1. Ce2N2Te in P-3m1: r2SCAN hole mass (harmonic mean over directions) 0.936 m_e
2. Cs2HfCl4Br2 in C2/m: PBEsol (remark: doubtful) hole mass (harmonic mean over directions) 2.620 m_e